Within DFT (r2SCAN), ordered YSc0.5In0.5N2 (Cm) (ε_biax = +1% in the (001) plane) is found to have a static relative permittivity of 65.